Computed values

formula & symmetry & case & functional & remark & result \\
\hline
CaCu2Zn2 & I4/mmm & (100) surface, 6.2 Å film & r²SCAN & - & electronic density of states near the Fermi level (within about 0.2 eV) 0.365 states/eV per atom \\
Pb$_3$CdSeTe$_3$ & Pmmm & Al$_{Cd}$, 1/4 substitution & r²SCAN & - & lattice parameter along the a axis 4.433 Å; lattice constant b 6.402 Å; lattice parameter c 8.938 Å; average of the 6 shortest interatomic distances from the doping site 2.911 Å; change in average atomic volume -0.261 % \\
Pt$_5$Ge$_2$ & C2/c & - & PBEsol & - & E$_{form}$ -0.35 eV/atom \\
TiMo$_2$Se$_2$Te$_4$ & P3m1 & Br$_{Te}$ (site 2 of 4), 1/16 substitution & r²SCAN+rVV10 & - & M$_{tot}$ per cell 1 μ_B; maximum spin magnetic moment on a single atom 0.171 μ_B \\
RuAgCuO$_4$ & Imma & - & r²SCAN & - & lattice parameter along the a axis 5.614 Å; lattice constant b 6.010 Å; lattice parameter c 10.04 Å \\
CuIn$_2$PSe$_2$ (100) & I$\bar{4}$m2 & 4.1 Å thick film & r²SCAN & - & valence band maximum below the vacuum level 4.85 eV \\
NbCo$_4$Ni & F$\bar{4}$3m & Hf$_{Nb}$, 1/4 substitution & HISS & doubtful & M$_{tot}$ per cell 27.04 μ_B \\
SrBeAsH & P3m1 & neutral V$_{As}$, simulation box of 36 atoms & HSE06 & doubtful & M$_{tot}$ per cell 0.500 μ_B; maximum spin magnetic moment on a single atom 0.035 μ_B \\
NbPtCu (11$\bar{2}$0) & P$\bar{6}$m2 & 4.3 Å thick film & r²SCAN+SOC & - & electronic density of states near the Fermi level (within about 0.2 eV) 0.924 states/eV per atom \\
Al$_6$Ge$_5$ & R$\bar{3}$c & Ru$_{Al}$, 1/24 substitution & rev-vdW-DF2 & doubtful: it includes the strain energy of another functional's geometry & substitutional energy 1.16 eV \\
In$_2$GaP$_2$Sb (010) & Cm & 8.4 Å thick film & r²SCAN+SOC & - & theoretical lowest direct band-gap energy E$_{dir}$ 1.395 eV \\
Ru4Rh3Ni & P-6m2 & - & PBEsol & - & C$_{33}$ 564.7 GPa; C$_{44}$ 109.4 GPa; Poisson's ratio (Voigt–Reuss–Hill average) 0.294; polycrystalline longitudinal elastic wave velocity v$_l$ 6.405 km s⁻¹; speed of sound (shear waves, polycrystal) 3.457 km s⁻¹; θ$_D$ from the mean sound velocity 487.3 K \\
Mg$_2$HfSnO$_6$ & R3 & neutral Hf$_{Sn}$, relative to the pure elements, supercell of 40 atoms & HSE06 & - & defect formation energy -5.73 eV \\
InAu$_2$Sb (110) & P4/mmm & 11.2 Å thick film & HSE06 & - & theoretical energy gap 0.00 eV \\
Li$_2$OsCl$_6$ & R$\bar{3}$ & Zn$_{Li}$, 1/8 substitution & HSE06 & - & M$_{tot}$ per cell 7 μ_B; maximum spin magnetic moment on a single atom 1.595 μ_B \\
Ta$_5$W$_2$VC$_8$ & Cm & neutral Vac$_{C}$ (next to 2 Ta, 2 V and 2 W), simulation box of 48 atoms & r²SCAN+D3(BJ)-ATM & - & electronic density of states near the Fermi level (within about 0.4 eV) 0.372 states/eV per atom \\
Pd$_2$Ni$_6$N & - & (111)-oriented slab, thickness: approx. 8 Å, indexing: ordered cell, substitution: Cu for outermost Ni & HSE06 & - & magnetic moment 0.34 μB/atom \\
Zr3S5Se & P1 & Te substituting for Se, 1 in 4 & MACE-MPA-0+D3(BJ) (machine-learned potential) & - & substitutional energy 0.81 eV \\
Cs$_2$LiCrBr$_6$ & P$\bar{3}$m1 & - & vdW-DF2 & doubtful: it includes the strain energy of another functional's geometry & E$_{form}$ -1.69 eV/atom \\
La$_2$Ru$_3$RhSi$_2$P$_2$ & C2 & - & MACE-MPA-0 (machine-learned potential) & - & E$_{form}$ -1.05 eV/atom \\
MnFeS2 & P-4m2 & - & TM & doubtful & magnetic moment 0.25 μB/atom \\
tetragonal YC2 & I4/mmm & Si substituting for C, 1 in 16 & PBEsol & doubtful: this method may have relaxed the cell to another structure than the given one & electronic density of states near the Fermi level (within about 0.4 eV) 0.247 states/eV per atom \\
Ti$_6$Co$_5$Cu & Immm & - & MACE-MPA-0 (machine-learned potential) & without LO-TO splitting & highest Γ-point phonon frequency 290 cm-1 \\
PbClI (100) & P4/nmm & 7.1 Å thick film & HSE06 & - & theoretical energy gap 3.29 eV \\
Li$_2$SrSnSe$_4$ & I$\bar{4}$2m & Cd$_{Li}$, 1/8 substitution & PBEsol & - & substitutional energy 2.33 eV \\
Sc4Al3N7 & R3m & - & r²SCAN & - & lattice parameter along the a axis 3.054 Å; lattice parameter c 52.21 Å \\
Ba2Se3 & P-1 & (010) surface, 19.6 Å film & PBEsol+D3(BJ) & doubtful: it includes the strain energy of another functional's geometry & surface energy γ 0.74 J/m^2 \\
MnCo$_{10}$Ni & Pmm2 & - & PBEsol & doubtful & lattice parameter along the a axis 2.451 Å; lattice constant b 11.84 Å; lattice parameter c 4.256 Å; crystal density 9.450 g/cm^3; ⟨d$_{NN}$⟩ 2.422 Å; avg. distance from Mn to its 12 NNs 2.435 Å \\
Pt$_2$Sn$_5$ & - & (10$\bar{1}$1)-oriented slab, about 8 Å thick, with gallium in place of the outermost tin & PBEsol & - & workfunction 4.21 eV \\
Li2RaSiS4 & I-42m & neutral S-on-Si antisite, 32-atom cell & DSH & - & theoretical largest gap near E$_F$ 2.426 eV; theoretical highest occupied to lowest unoccupied eigenvalue gap 2.426 eV \\
SrCuO6I & P312 & (11-20) surface, 7.7 Å film & PBEsol & - & surface energy γ 1.03 J/m^2 \\
ErCoIn5 & P4/mmm & Pd substituting for Co, 1 in 4 & r²SCAN & doubtful: it includes the strain energy of another functional's geometry & substitutional energy -1.43 eV \\